Within r2SCAN+D3(BJ), a two-dimensional crystal of magnesium diiodide (P3m1, trigonal) (layer count 2) is found to have an ionization energy of 6.72 eV. A neutral Cu-on-Hf antisite (14-fold site) in Hf4CuZn3 (P4/mmm) (32-atom cell, from the pure elements) was studied in HSE06 hybrid DFT (remark: doubtful: it includes the strain energy of another functional's geometry), where its formation enthalpy equals 0.49 eV. Within DFT (PBEsol), Pb3SnSe2Te2 (Cm, monoclinic) (remark: without LO-TO splitting) is found to have a top zone-centre optical mode of 126 cm^-1. Within DFT (PBEsol), ScRh2Pt (P4/mmm, tetragonal) is found to have a ΔEf of -0.77 eV per atom. Hg substituting for Zn in Cd3ZnSe3Te (Pm) (1 in 4) was studied in r2SCAN+D3(BJ)+SOC (remark: doubtful: it includes the strain energy of another functional's geometry), where its substitutional energy equals 0.96 eV. Within r2SCAN meta-GGA, a neutral copper antisite on the phosphorus site in CuZnP2O7 (C2, monoclinic) (33-atom simulation cell) is found to have a total spin magnetic moment of the cell of 3 μ_B and a largest local magnetic moment (spin contribution) of 0.952 μ_B. The (001) facet of Pb5S2Se3 (Immm, orthorhombic) (10.6-Å-thick slab) was studied in r2SCAN meta-GGA, where its surface energy γ equals 0.54 J/m². The (10-11) facet of HfMn6Sn6 (P6/mmm, hexagonal) (12.2-Å-thick slab) was studied in DFT (PBEsol), where its electronic density of states near the Fermi level (within about 0.2 eV) equals 0.557 states/eV per atom, its spin polarization near EF equals -1.12 % and its largest local magnetic moment (spin contribution) equals 2.905 μ_B. The neutral selenium vacancy (next to 4 Ni) in Ni5GaSe8 (I-4m2, tetragonal) (28-atom supercell, referenced to the pure elements) was studied in HSE06 hybrid DFT (remark: doubtful: it includes the strain energy of another functional's geometry), where its formation enthalpy equals 0.81 eV. Within DFT (PBEsol), the (100) facet of ZrTiSi (P4/nmm, tetragonal) (9.4-Å-thick slab) is found to have an electronic density of states near the Fermi level (within about 0.2 eV) of 1.167 states/eV per atom. Within DFT-LDA, the (11-20) facet of YPtP (P-6m2, hexagonal) (8.2-Å-thick slab) is found to have an electronic density of states near the Fermi level (within about 0.2 eV) of 0.376 states/eV per atom. Within HSE12, a neutral Y vacancy in Y2Rh3Cu (R-3m) (24-atom cell) (remark: doubtful: the average over energy may be far from the value at the Fermi level itself, and can even change the other way) is found to have an electronic density of states near the Fermi level (within about 0.4 eV) of 0.442 states/eV per atom. A tungsten-for-zirconium substitution (site 3 of 5) in ScZr12Zn3 (P4/mmm, tetragonal) (site fraction 1/24) was studied in r2SCAN+SOC, where its electronic density of states near the Fermi level (within about 0.4 eV) equals 1.026 states/eV per atom. Within DFT (PBEsol), a (110)-cut slab of Hf2Au3 (around 7 angstroms thick, outermost gold swapped out for silver) (remark: doubtful) is found to have an electronic density of states near the Fermi level (within about 0.2 eV) of 1.019 states/eV per atom. The (110) facet of YMoN3 (P2_1/m, monoclinic) (8.9-Å-thick slab) was studied in HSE06 hybrid DFT, where its surface energy γ equals 0.87 J/m². Within r2SCAN meta-GGA, Y2Pt4AgAl3 (P-4m2, tetragonal) is found to have an a of 4.065 Å and a c-axis lattice parameter of 11.22 Å. Within HSE06 hybrid DFT, a tantalum-for-vanadium substitution in distrontium divanadate (C2/m, monoclinic) (site fraction 1/6) is found to have a substitutional energy of -0.86 eV. Within HSE06 hybrid DFT, GaBP2 (Pmc21) is found to have a calculated largest eigenvalue gap in the neighborhood of the Fermi level of 0.933 eV and a calculated E_gap (HOMO-LUMO) of 0.933 eV. Within PET-OMat-S (machine-learned potential), LaAl2SnSi (Cmcm, orthorhombic) is found to have a ΔEf of -0.30 eV per atom. Within HSE06+D3(BJ), Si substituting for S in β-GaS (P63/mmc) (1 in 16) (remark: doubtful: it includes the strain energy of another functional's geometry) is found to have a substitutional energy of 3.96 eV. Within r2SCAN meta-GGA, MoPt4 (I4/mmm, tetragonal) is found to have a ΔEf of -0.21 eV per atom. A neutral Hf-on-Y antisite in Y2HfIr3 (P4/mmm) (24-atom cell, from the pure elements) was studied in PET-OMat-S (machine-learned potential), where its formation enthalpy equals -0.04 eV. Within r2SCAN meta-GGA, the (100) facet of Ba2Rh (P4_2/mnm, tetragonal) (10.7-Å-thick slab) is found to have a mean nearest-neighbour distance of 2.929 Å, a slab thickness between the outermost nuclei of 8.582 Å and a closest atom–atom distance of 2.871 Å. InGa3N2As2 (Cm, monoclinic) was studied in r2SCAN meta-GGA, where its closest atom–atom distance equals 1.968 Å.